First-principles data

amorphous InGaZnO4 generated with a cooling rate of 270 K/ps, In atom (bonded to 4 O; 3.57 Å from the defect) at an O vacancy (charge +2; the missing O was bonded to 2 In, 1 Ga and 1 Zn; nearest metals In at 2.3 Å, Zn at 2.5 Å, In at 3.0 Å, Ga at 3.3 Å and Ga at 3.4 Å) | HSE06 on r2SCAN geometries (remark: such values missed their lab check, which had only other elements; a learned potential made the glass; includes a lasting rearrangement of the glass) | quadrupole coupling C_Q of ¹¹⁵In: -132 MHz